When Mo10B4AsP (space group I422, no. 97) is calculated with WC (remark: doubtful: it includes the strain energy of another functional's geometry), the enthalpy of mixing ΔH_mix from the I4/mcm end members Mo5B2P and Mo5B2As is 1.215 meV atom⁻¹.